DFT results

crystal & space group & case & functional & calculated band gap [eV] \\
\hline
hexagonal scandium cobalt selenide Sc$_{6}$CoSe$_{2}$ & P-62m & - & mBEEF & 0.00 \\
monoclinic vanadium nickel silicide VNiSi$_{3}$ & P2/m & at the lattice parameters of HfNiSi$_{3}$ & HSE06 & 0.00 \\
cubic thallium manganese bromide TlMnBr$_{3}$ & Pm-3m & at the lattice parameters of TlMnCl$_{3}$ & HSE06 & 3.88 \\
rhombohedral scandium aluminum tungsten oxide Sc$_{3}$Al$_{3}$WO$_{12}$ & R3 & - & HSE06 & 5.02 \\